crystal & system & method & remark & result \\
\hline
reaction Ru(CH2CHCHCH2)(PhEt)* → Ru(CH2CHCHCH)(PhEt)* + H* on Ru(0001) precovered with 0.6 PhEt per nm² & 1.59 nm² cell, PhEt: ethylbenzene & RPBE//rev-vdW-DF2 & the reactant is unbound in this method, so this means little & reaction barrier measured from the adsorbed reactant 0.34 eV \\
the reaction MoO2Cl2* → MoOCl2* + O* on Mo(110) precovered with 7.1 CH3 per nm² & 1.12 nm² cell & rev-vdW-DF2 & this method missed its lab check on clean surfaces' barriers; the saddle has no imaginary mode on a rigid slab & reaction barrier measured from the adsorbed reactant 0.21 eV; apparent activation energy relative to the gas-phase reactant -2.59 eV; E$_{TS}$(covered) − E$_{TS}$(clean), both relative to the gas phase 2.11 eV \\